Computed values

## Au4CaGe (Pmma, #51)
r2SCAN meta-GGA results
unscreened plasma energy of free electrons: 4.28 eV
least unscreened plasma energy over polarisations: 3.06 eV
lowest plasmon: 11.39 eV
plasmonic quality −ε1/ε2 at 633 nm: 0.15
sunlight absorbed by an opaque piece: 37 %
daylight through a 10 nm film: 25 %

## Ag9Pd2La3 (Immm, #71)
r2SCAN meta-GGA results
unscreened plasma energy of free electrons: 3.49 eV
least unscreened plasma energy over polarisations: 2.52 eV
lowest plasmon: 9.12 eV
plasmonic quality −ε1/ε2 at 633 nm: 0.50
sunlight absorbed by an opaque piece: 38 %
daylight through a 10 nm film: 39 %

## AlRhRuTa (F-43m, #216)
r2SCAN meta-GGA results
unscreened plasma energy of free electrons: 3.49 eV
lowest plasmon: 19.38 eV
sunlight absorbed by an opaque piece: 53 %
daylight through a 10 nm film: 23 %
mean interband ε2 from 800 to 2500 nm: 17

## Y2Pt9Sn (P4/mmm)
r2SCAN meta-GGA results
unscreened plasma energy of free electrons: 3.54 eV
least unscreened plasma energy over polarisations: 3.18 eV
lowest plasmon: 12.94 eV
sunlight absorbed by an opaque piece: 43 %
daylight through a 10 nm film: 14 %
width of hyperbolic range: 0.00 eV

## ZrBiO4 (Cmmm, #65)
r2SCAN meta-GGA results
unscreened plasma energy of free electrons: 2.34 eV
least unscreened plasma energy over polarisations: 0.98 eV
lowest plasmon: 1.15 eV
interband onset: 2.45 eV
width of clear window above plasmon: 1.30 eV
sunlight absorbed by an opaque piece: 77 %

## SnInIrCa (Cmc21, #36)
r2SCAN meta-GGA results
unscreened plasma energy of free electrons: 4.49 eV
least unscreened plasma energy over polarisations: 3.28 eV
lowest plasmon: 13.32 eV
plasmonic quality −ε1/ε2 at 633 nm: 0.01
sunlight absorbed by an opaque piece: 45 %
daylight through a 10 nm film: 34 %

## Zn2Ni6Fe (P-62m, #189)
r2SCAN meta-GGA results
unscreened plasma energy of free electrons: 5.32 eV
least unscreened plasma energy over polarisations: 4.62 eV
lowest plasmon: 12.79 eV
plasmonic quality −ε1/ε2 at 633 nm: 0.33
sunlight absorbed by an opaque piece: 33 %
daylight through a 10 nm film: 21 %

## Pt2YSr (P4/mmm, #123)
r2SCAN meta-GGA results
unscreened plasma energy of free electrons: 5.51 eV
least unscreened plasma energy over polarisations: 5.27 eV
lowest plasmon: 10.89 eV
plasmonic quality −ε1/ε2 at 633 nm: 0.16
sunlight absorbed by an opaque piece: 43 %
daylight through a 10 nm film: 30 %